According to rev-vdW-DF2, the band of the scissor of NH2 bonded to two Si (one mode per cell) at the reacting site before the step N-MoF5* + NH3 → N-MoF4(NH2)* + HF (earlier: MoF6 binds at N-H and loses F as HF; one surface proton had also moved) on β-Si$_3$N$_4$(0001) covered with NH$_2$ (6.0 nm⁻²) and NH (6.0 nm⁻²) (1.5 nm² supercell) (remark: not checked against measurements) has an absolute IR intensity A per cell (E-field perpendicular to the surface) of 16 km/mol.
At the r2SCAN+rVV10 level, butanethiol adsorbed on methylated amorphous SiO$_2$ with 2.8 Si-CH$_3$/nm² and 1.4 OH/nm² (model of SiOCH) (1.45 nm² surface unit cell) (remark: one patch of a glass that a learned potential made; the slab may have a lower form) shows a shortest S–H distance between the molecule and the surface (S in the molecule, H in the surface) of 2.22 Å, a shortest H–O distance between the molecule and the surface (H in the molecule, O in the surface) of 2.27 Å and a Q$_{Bader}$(adsorbate) of 0.06 e.
At the HSE06 level, a Ga vacancy near the interface of Al2O3 on GaN(0001) (1.6 Å into the GaN from interface 2, the N face, (000-1), of GaN against Al2O3, at a site bonded to 4 N) (remark: one site in one model; the defect moves or rebonds away from this site; this method missed its lab check; includes rebonding) shows a vertical CTL from q = +3 to q = +2 with respect to the GaN VBM of 2.17 eV, an ionic relaxation energy in charge state +2 after a vertical transition from charge state +3 of 1.13 eV, a vertical CTL from q = +2 to q = +3 with respect to the GaN VBM of -0.09 eV, an ionic relaxation energy in charge state +3 after a vertical transition from charge state +2 of 1.13 eV and a ΔQ (+3/+2) of 4.1 amu^½ Å.
According to CCSD(T)//ωB97X-D3(BJ), dissociative electron attachment to gas-phase Zn(SiH$_3$)$_2$ forming SiH$_3$⁻ and Zn(SiH$_3$) (remark: not checked against measurements) has a thermodynamic threshold (T = 0 K) of 1.52 eV.
According to HSE06-D3(BJ)//r2SCAN+rVV10, the reaction Ga* + DME(g) → Ga(DME)* (DME = 1,2-dimethoxyethane) at a top Ga atom (originally bonded to 3 F and 2 O) on fluorinated β-Ga$_2$O$_3$(010) with 11.6×10¹⁴ F/cm² (surface unit cell of 1.37 nm²) (remark: not checked against measurements; the surface is metastable, as it has a lower form) has a reaction energy of the ligand's uptake of -1.87 eV.
At the one-shot HSE06 on r2SCAN+rVV10 orbitals and geometries level, a free-standing HfO$_2$ slab (parent phase: tetragonal P42/nmc, orientation: (110), cation layers: 4) (indices referred to a 3.6 × 3.6 × 5.2 Å cell, in-plane lattice parameters optimized, as-cut areas used, clean surfaces, symmetry-constrained) (remark: not checked against measurements; keeps its phase only while its symmetry is held; the k-mesh can miss a band edge) shows an average ionization potential of the two surfaces of 8.43 eV, a χ (mean of both faces) of 3.57 eV and a calculated E$_{gap}$ (counting any surface states) of 4.86 eV.
At the transition-state theory on ωB97M-V//r2SCAN+rVV10 level, the reaction GaCl3(g) + H* → GaCl2* + HCl(g) (exchange with a surface group; the two bonds swap partners) at a surface Si atom on H-covered Si(001)-2×1 (2.36 nm² cell) (remark: not checked against measurements) shows a log10 of the surface reaction rate constant in s⁻¹, starting from the adsorbed state, at 800 °C of 6.4 and a log10 of the surface reaction rate constant in s⁻¹, starting from the adsorbed state, at 1000 °C of 7.5.
According to HSE06 on r2SCAN geometries, a Ga atom (neighbours O at 1.79, 1.85, 1.87 and 1.89 Å; nearest metal Zn at 3.12 Å; 4.51 Å from the defect) at an O vacancy (charge +1; the missing O was bonded to 1 In, 1 Ga and 2 Zn; nearest metals Ga at 1.9 Å, In at 2.2 Å, Zn at 2.4 Å, Zn at 2.6 Å and Ga at 3.4 Å) in a-InGaZnO$_4$ model prepared by cooling at 270 K/ps (remark: a learned potential made the glass; this form is never the stable one in HSE06) has a s-like net spin within the atom's PAW radius of 0.003 electrons, a p contribution to the atom's net spin in its projector augmented-wave (PAW) sphere of 0.003 electrons and a l = 2 spin population in the atom's PAW augmentation sphere of 0.001 electrons.
At the CCSD(T)//ωB97X-D3(BJ) level, dissociative ionization of gaseous RuO$_2$H$_2$ into Ru(O)H$_2$ + O⁺ + 2 e⁻ by electron impact (remark: not checked against measurements; some of this molecule's thresholds have a large triples correction) shows a thermodynamic threshold (T = 0 K) of 19.17 eV.
At the RPBE//rev-vdW-DF2 level, Al(CH3CH(CH2)CH3)3 adsorbed on Al/Ni-terminated NiAl(110) precovered with 7.3 CO per nm² (1.64 nm² cell) (remark: the same calculation in rev-vdW-DF2 missed its lab check on clean surfaces; it may split as it lands; an adsorbed state may be short-lived; it binds differently on the clean surface) shows a weakening of adsorption relative to the clean surface (positive if weaker) of 0.45 eV.
At the HSE06 level, an added Si atom (bonded to 4 Si at 2.19 to 2.29 Å; 1.2 Å into the 4H-SiC from the interface at the Si face (0001) of 4H-SiC) at Si on C's site (charge +1; spin moment 1 μB; 1.2 Å into the 4H-SiC from the interface at the Si face (0001) of 4H-SiC) in a stack of SiO$_2$ on polar 4H-SiC surfaces (remark: one small model of the interface) shows a q$_{IAO}$(Si) in the ground state of -0.15 e.
According to PBEsol, an individual Ru adatom at the Ir(111) B-step with triangular microfacets (remark: the same calculation in r2SCAN+rVV10 missed its lab check on barriers; functionals disagree on its spin) has a hop barrier on the terrace at the top of the step of 0.370 eV, an energy barrier for hops parallel to the step, at its lower edge of 0.767 eV, a descent saddle-point energy for the hop mechanism, relative to the upper-edge adsorption site of 0.342 eV, an Ehrlich-Schwoebel (ES) barrier, hopping mechanism, as descent saddle minus terrace saddle of 0.043 eV, a descent saddle-point energy for the exchange mechanism, relative to the upper-edge adsorption site of 0.401 eV and a Schwoebel barrier for exchange at the step edge (descent saddle less terrace saddle) of 0.102 eV.
At the LAK + defect scattering theory level, interstitial C in ZrSi2 (space group Cmcm) (remark: not checked against measurements) shows a Δρ$_0$,avg/c in the dilute limit of 42.5 μΩ cm per at.%.
At the optB88-vdW//rev-vdW-DF2 level, the reaction Hf(CH3NCH2)* → Hf* + CH3NCH2* on Hf/N-terminated HfN(100) (remark: this method puts whole depositions too far uphill; the program warned about an electronic state) shows a reaction energy with each species adsorbed separately of 1.09 eV.
At the r2SCAN + T-matrix and Boltzmann transport level, N on O's site in monoclinic ZrO2 (space group P21/c) (threefold O site, charge -1, no free-carrier scattering, 1e20 defects/cm³) (remark: this method missed its lab check on dopants that give free carriers; the defect's scattering is probably a little low; the host's anharmonic force constants fit less well than usual) shows a mode-averaged phonon-defect scattering rate at 1.5 THz with only the interatomic force constants (IFCs) perturbed of 0.17 ns⁻¹, a mode-averaged phonon-defect scattering rate at 2 THz with only the interatomic force constants (IFCs) perturbed of 0.51 ns⁻¹, a mode-averaged phonon-defect scattering rate at 3 THz with only the interatomic force constants (IFCs) perturbed of 5.0 ns⁻¹, a mode-averaged phonon-defect scattering rate at 4 THz with only the interatomic force constants (IFCs) perturbed of 19 ns⁻¹, a mode-averaged phonon-defect scattering rate at 6 THz with only the interatomic force constants (IFCs) perturbed of 16 ns⁻¹ and a mode-averaged phonon-defect scattering rate at 8 THz with only the interatomic force constants (IFCs) perturbed of 19 ns⁻¹.
According to r2SCAN ΔSCF on r2SCAN+rVV10 geometries, a C atom (in C6H13S; bonded to 2 H, C and S) of reacted HexSH (split into C6H13S (on Mo) and H (on Mo)) on clean Mo(110) (adsorbate coverage of 0.89 per nm²) (remark: its lab check passed, but had no case like this; other products may be lower) has a C 1s binding energy (referenced to the Fermi level, calibrated to one measured line) of 284.96 eV.